When the gas-phase transition state en route from WOCl₄ and SiH₂Cl₂ to the addition product W(SiH₂ClO)Cl₅ (S = 0 pathway) is calculated with ωB97X-D3(BJ), the imaginary frequency magnitude is 168 cm^-1 and the Hirshfeld charge of the first reactant fragment is 0.00 e.

When the gas-phase transition state en route from MoO₂I₂ and Si₂H₆ to the addition product MoO(SiH₃O)(SiH₃)I₂ (S = 0 pathway) is calculated with ωB97X-D3(BJ), the imaginary frequency magnitude is 270 cm^-1, the length of the additional Mo-Si bond between the two reactants is 2.82 angstrom, the Mo–Si Mayer BO (additional inter-reactant bond) is 0.33 and the Hirshfeld charge of the first reactant fragment is -0.12 e.

We ran ωB97X-D3(BJ) on the transition state of the gas-phase reaction Mo(CO)5 + Si(OH)(NH2)3 → MoH(OSi(NH2)3)(CO)5 (singlet path; second reactant: a molecular model of a silanol on nitride; surface modeled: silicon nitride) and found that its imaginary frequency magnitude is 1152 cm^-1, its length of the additional C-H bond between the two reactants is 1.62 angstrom, its C–H Mayer BO (additional inter-reactant bond) is 0.24 and its Hirshfeld charge of the first reactant fragment is 0.21 e.

We ran ωB97X-D3(BJ) on the gas-phase [SiCl(CH₃)₃···Si(OCH₃)(OSiH₃)₃]‡ transition state en route to Si(CH₃)₃(OSi(OSiH₃)₃) + CH₃Cl (singlet path, step 2 of 2; second reactant: a molecular model of a methoxy group; surface modeled: silica) and found that its imaginary frequency magnitude is 573 cm^-1, its length of the additional Cl-Si bond between the two reactants is 3.12 angstrom, its Cl–Si Mayer BO (additional inter-reactant bond) is 0.13 and its Hirshfeld charge of the first reactant fragment is -0.05 e.

We ran ωB97X-D3(BJ) on the TS for gas-phase activation of SiH₂Cl₂ by RhCl(PF₃) via oxidative addition to form RhH(SiHCl₂)Cl(PF₃) (2-step triplet route, step 2) and found that its imaginary frequency magnitude is 336 cm^-1, its Hirshfeld charge of the first reactant fragment is 0.09 e and its net spin population on the first reactant fragment is 1.61.

We ran ωB97X-D3(BJ) on the transition state of the gas-phase abstraction Cu(iPr-amd) + CH3 → Cu(CH3CH(CH2)NC(CH3)NCH(CH3)CH3) + CH4 (doublet path; iPr-amd: N,N'-diisopropylacetamidinate) and found that its imaginary frequency magnitude is 2067 cm^-1, its length of the additional Cu-C bond between the two reactants is 2.10 angstrom, its Cu–C Mayer BO (additional inter-reactant bond) is 0.46, its length of the additional Cu-H bond between the two reactants is 1.73 angstrom, its Cu–H Mayer BO (additional inter-reactant bond) is 0.24 and its Hirshfeld charge of the first reactant fragment is 0.06 e.

When the transition state of the gas-phase reaction Ru(EtCp)(dmpd) + SiH(NH2)3 → RuH(dmpd) + Si(NH2)3(cyclo[C(CH2CH3)CHCHCHCH]) (singlet path; second reactant: a molecular model of a hydride on nitride; surface modeled: silicon nitride; dmpd: 2,4-dimethylpentadienyl) is calculated with ωB97X-D3(BJ) (remark: another of the model's groups binds in the highest saddle, which may lie too low), the imaginary frequency magnitude is 234 cm^-1, the length of the additional Ru-Si bond between the two reactants is 2.57 angstrom, the Ru–Si Mayer BO (additional inter-reactant bond) is 0.34, the length of the additional Ru-N bond between the two reactants is 2.16 angstrom, the Ru–N Mayer BO (additional inter-reactant bond) is 0.40 and the Hirshfeld charge of the first reactant fragment is -0.04 e.

We ran ωB97X-D3(BJ) on the first-order saddle point along the gas-phase silylation pathway from SiH₂Cl₂ + SiH₄ to SiH₃SiHCl₂ + H₂ (S = 0 pathway) and found that its imaginary frequency magnitude is 1370 cm^-1, its length of the additional Si-H bond between the two reactants is 1.58 angstrom, its Si–H Mayer BO (additional inter-reactant bond) is 0.41 and its Hirshfeld charge of the first reactant fragment is -0.12 e.

We ran ωB97X-D3(BJ) on the transition state of the gas-phase abstraction Ir(EtCp)(cod) + OH → Ir(cyclo[C(CHCH3)CHCHCHCH])(cod) + H2O (doublet path; cod: 1,5-cyclooctadiene) and found that its imaginary frequency magnitude is 630 cm^-1, its Hirshfeld charge of the first reactant fragment is 0.13 e and its net spin population on the first reactant fragment is 0.33.

We ran ωB97X-D3(BJ) on the transition state of the gas-phase protolysis Rh(acac)(cod) + N2H4 → Rh(NH2NH)(cod) + Hacac (singlet path; Hacac: acetylacetone (enol), acac: acetylacetonate, cod: 1,5-cyclooctadiene) and found that its imaginary frequency magnitude is 270 cm^-1 and its Hirshfeld charge of the first reactant fragment is -0.15 e.

We ran ωB97X-D3(BJ) on the transition state of the gas-phase oxidative addition Rh(EtCp)(CO) + NH3 → RhH(EtCp)(NH2)(CO) (S = 0 pathway) and found that its imaginary frequency magnitude is 1066 cm^-1 and its Hirshfeld charge of the first reactant fragment is 0.13 e.

When the transition state of the gas-phase ligand exchange Co(CH2CHCH2)(CO)3 + SiH3N(CH3)2 → Co(N(CH3)2)(CO)3 + SiH3CH2CHCH2 (on the triplet potential energy surface) is calculated with ωB97X-D3(BJ), the imaginary frequency magnitude is 51 cm^-1, the Hirshfeld charge of the first reactant fragment is 0.19 e and the net spin population on the first reactant fragment is 1.93.

We ran ωB97X-D3(BJ) on the gas-phase ligand-exchange TS for SiH(CH₃)₃ + BH₃ → SiH₂(CH₃)₂ + BH₂CH₃ (S = 0 pathway) and found that its imaginary frequency magnitude is 243 cm^-1, its length of the additional Si-B bond between the two reactants is 2.38 angstrom, its Si–B Mayer BO (additional inter-reactant bond) is 0.25 and its Hirshfeld charge of the first reactant fragment is 0.22 e.

We ran ωB97X-D3(BJ) on the transition state of the gas-phase oxidative addition Ir(EtCp)(CO) + H2 → IrH2(EtCp)(CO) (triplet path) and found that its imaginary frequency magnitude is 539 cm^-1, its Hirshfeld charge of the first reactant fragment is -0.01 e and its net spin population on the first reactant fragment is 1.88.

When the gas-phase ligand-exchange TS for Si(OCH₃)₄ + Al(CH₃)₃ → Si(CH₃)(OCH₃)₃ + Al(CH₃O)(CH₃)₂ (S = 0 pathway) is calculated with ωB97X-D3(BJ), the imaginary frequency magnitude is 173 cm^-1 and the Hirshfeld charge of the first reactant fragment is 0.04 e.

When the transition state of the gas-phase oxygen transfer RhCp + N2O → RhOCp + N2 (on the triplet potential energy surface) is calculated with ωB97X-D3(BJ), the imaginary frequency magnitude is 613 cm^-1, the length of the additional Rh-N bond between the two reactants is 2.23 angstrom, the Rh–N Mayer BO (additional inter-reactant bond) is 0.35, the Hirshfeld charge of the first reactant fragment is 0.34 e and the net spin population on the first reactant fragment is 1.03.